[HISS] As DB (AsGaIn back-bonded) near Al2O3/In0.5Ga0.5As(001) with As termination, distance from interface 1 0.9 Å, within In0.5Ga0.5As, upper (001) face ending in As and adjoining Al2O3 (remark: one site in one model; shallow levels aren't counted; the carrier is trapped on other atoms nearby): stable charge with the Fermi level at the VBM of In0.5Ga0.5As = 0.00 e, stable charge with the Fermi level at the CBM of In0.5Ga0.5As = -1 e